Compound & System & Theory & Remark & Result \\
\hline
α-cristobalite SiO2(101) with 4.9 single silanols per nm² & etch step (*CH2)(*O)2SiF + HF(g) → (*O)2SiF2 + *CH3 (HF breaking the Si-C back bond; CH2 in place of one of the site's O neighbours), 1.63 nm² cell & r²SCAN+rVV10 & this method missed its lab check on barriers & activation barrier (from the adsorbed state) 2.33 eV; transition-state energy (relative to the separated reactants) 1.61 eV; reverse barrier 2.24 eV \\
the gas-phase dissociative electron attachment e⁻ + RhCp(CO)(SMe2) → RhCp(SMe2)⁻ + CO & - & PBE0-D3(BJ)//ωB97X-D3(BJ) & not checked against measurements & thermochemical threshold energy at 0 K 1.83 eV \\
amorphous Ga-Zn oxide (Ga:Zn = 5:1) & Ga atom (bonded to 5 O at 1.86 to 2.06 Å), defect-free, quenched sample 2 & LAK on r²SCAN geometries & such values missed their lab check; a learned potential made the glass & quadrupole coupling C_Q of ⁷¹Ga -17.3 MHz \\
reaction Cu(hfac)* → Cu* + hfac* on Cu(111) & hfac: hexafluoroacetylacetonate & harmonic transition-state theory on optB88-vdW//rev-vdW-DF2 & the same calculation in rev-vdW-DF2 missed its lab check on barriers & log10 of the forward rate constant in s⁻¹ (200 °C) 6.4; log10 of the forward rate constant in s⁻¹ (300 °C) 7.5; log10 of the forward rate constant in s⁻¹ (400 °C) 8.3; log10 of the backward rate constant in s⁻¹ (300 °C, per site at unit coverages) 12.1 \\